Simulation summary

* α-cristobalite SiO<sub>2</sub>(101) slab with single (Q3) silanols at a coverage of 4.9 nm⁻², Hf atom (in C12H16HfN; bonded to N and 10 C, and to O of the surface) of the adsorbed product of the step O-Hf(MeCp)2(OMe)* + NH3 → O-Hf(MeCp)2(NH2)* + MeOH (earlier: Hf(MeCp)2Me(OMe) binds at O-H and loses Me as CH4), adsorption density 0.61 nm⁻²: PBEsol ΔSCF on r²SCAN+rVV10 geometries (remark: its lab check passed, but had no case like this; its calibration, in a metal, may not carry over; the product may have lower forms; less sure for a transition metal in a compound) Hf 4f7/2 XPS peak position on a binding-energy scale zeroed at the adsorbate-free surface's vacuum level and calibrated with one measured line 21.33 eV
* beta-silicon nitride (P6<sub>3</sub>/m, no. 176), substitutional phosphorus on the silicon site, defect charge +1, concentration 1e20 cm⁻³, carrier-phonon scattering not included: PBEsol (partly with r²SCAN force constants) + T-matrix and Boltzmann transport (remark: the same calculation in r2SCAN missed its lab check on dopants that give free carriers; the defect's scattering is probably a little low; this method makes the pure crystal's conductivity far too high) mean defect-induced phonon scattering rate at 2 THz 0.049 ns⁻¹, mean defect-induced phonon scattering rate at 3 THz 0.45 ns⁻¹, mean defect-induced phonon scattering rate at 4 THz 0.70 ns⁻¹, mean defect-induced phonon scattering rate at 6 THz 4.3 ns⁻¹, mean defect-induced phonon scattering rate at 8 THz 14 ns⁻¹, mean defect-induced phonon scattering rate at 12 THz 24 ns⁻¹
* amorphous InGaZnO<sub>4</sub> quenched at 3 K/ps, Zn atom (bonded to 5 O; 2.84 Å from the defect) at interstitial H (charge -1; as H on metal; nearest metals Zn at 1.6 Å, Ga at 2.0 Å, Zn at 2.2 Å, Zn at 2.8 Å and Ga at 2.9 Å): HSE06 on r²SCAN geometries (remark: such values missed their lab check; a learned potential made the glass; usually not the lowest form at this charge) ⁶⁷Zn quadrupole coupling constant (C_Q) 17.2 MHz
* RuLuB<sub>4</sub> (Pbam, no. 55), r2SCAN-relaxed structure, c < a < b: LAK Sharvin conductance per unit area through the (111) plane 0.234 ×10¹⁵ S/m²
* m-hafnia, interstitial lithium, charge 0, spin 1/2, about C1 symmetry, nucleus: Hf with 7 O at 2.03 to 2.25 Å, 3.65 Å from the atom with the most spin: DFT-HSE06 (remark: hardly checked against measurements for such a metal; this charge is never the stable one; the orbital term is left out, and may be large; the isotropic part lacks core polarization) smallest-magnitude principal value of the ¹⁷⁷Hf hyperfine tensor 8.90 MHz, ¹⁷⁷Hf principal hyperfine coupling constant (middle by magnitude) 9.74 MHz, hafnium-177 hyperfine interaction tensor eigenvalue farthest from zero 10.1 MHz
* B in hcp Ru at the symmetric tilt grain boundary with boundary plane (10-11) and rotation axis [1-210], best interstitial site found, one segregated atom per 0.66 nm² of boundary plane: DFT-r2SCAN (remark: this method missed its lab check) segregation energy relative to an interstitial site in bulk Ru (negative = favorable segregation) -0.52 eV